Computed values

monoclinic ZrO2, point defect C_O, charge +2, spin 1, on the O site with 3 Zr at a mean 2.09 Å, about C1 symmetry, nucleus: Zr with 6 O at 2.09 to 2.26 Å and 1 C at 2.37 Å, 2.37 Å from the atom with the most spin | DD-PBE0 on HSE06 geometries (remark: this charge is never the stable one; the ground state is unsure; the isotropic part is numerically unsure by about 3 MHz; the isotropic part lacks core polarization) | isotropic ⁹¹Zr hyperfine coupling a -36.7 MHz